Calculations on H₃SBr (No. 160) (+1.5% [1-100] uniaxial strain) with DD-r2SCANH yield a computed band gap of 6.9 eV.
Calculations on Na4Be4AsP3 (Imm2) with PET-MAD-S 1.6+D3(BJ) (machine-learned potential) yield a bulk modulus of 56 GPa.
With PBEsol, we obtain for TiTa₂Mn₃ (No. 123) a density of states within about 0.2 eV of the Fermi level of 0.705 states/eV per atom, a spin polarisation near the Fermi level of -11.45 %, a shear modulus (Hill average) of 98.39 GPa, a Young's modulus (Hill average) of 258.9 GPa, an elastic constant C11 of 443.1 GPa and an elastic constant C12 of 137.5 GPa.
With r2SCAN, we obtain for LaNiO2 (P4/mmm) (-1% biaxial strain in the (100) plane) (remark: doubtful) an energy relative to the unstrained cell of 2.516 meV/atom and a mean in-plane stress, positive in tension of -3.149 GPa.
With vdW-DF2, we obtain for CsLi₂SeCl (No. 107) a lowest optical phonon at the zone centre (negative if imaginary) of 60.87 cm⁻¹.
With r2SCAN, we obtain for Cr₂AlC (No. 12) (remark: doubtful) a volume of 11 Å³ per atom.
With PBEsol+SOC, we obtain for TiTa₄ (No. 166) (ε_biax = -2.4% in the (0001) plane) a density of states within about 0.2 eV of the Fermi level of 1.583 states/eV per atom.
Calculations on NbPt (No. 38) with PET-MAD-S 1.6 (machine-learned potential) yield a lowest optical phonon at the zone centre (negative if imaginary) of 81.47 cm⁻¹.
Calculations on Hf₃NbCN₃ (No. 107) with PET-OMat-S (machine-learned potential) yield an elastic constant C44 of 119.4 GPa, a Poisson's ratio (Hill average) of 0.253, a longitudinal speed of sound in a polycrystal of 6.084 km/s, a transverse speed of sound in a polycrystal of 3.501 km/s and an elastic Debye temperature of 509.4 K.
With MACE-MPA-0 (machine-learned potential), we obtain for Lu₄O (No. 221) a volume of 23 Å³ per atom.
Calculations on SrPdP (No. 194) with PBEsol (remark: doubtful) yield a Drude plasma energy (along c) of 1.137 eV and a resistivity times mean free path, ρλ (along c) of 90.41 10⁻¹⁶ Ω m².
With HSE06, we obtain for Mo3AlCN (P-3m1) a density of states within about 0.4 eV of the Fermi level of 0.582 states/eV per atom.
Calculations on MnCoPtNi (No. 47) ((001) plane strained biaxially by +1.5%, remaining dimensions unchanged) with PBEsol+DMFT yield a largest lasting moment of a d shell in the paramagnet of 3.784 μB and a largest instantaneous moment of a d shell of 3.908 μB.
Calculations on NaTbO2 (I41/amd) with PET-OMat-S (machine-learned potential) yield a volume of 14 Å³ per atom.
Calculations on Zr3ScAu4 (I4mm) with HSE06 yield an energy of formation of -0.6 eV per atom.
Calculations on RuNi₃Si₂ (No. 99) with MACE-MPA-0 (machine-learned potential) yield a lowest optical phonon at the zone centre (negative if imaginary) of 124.0 cm⁻¹.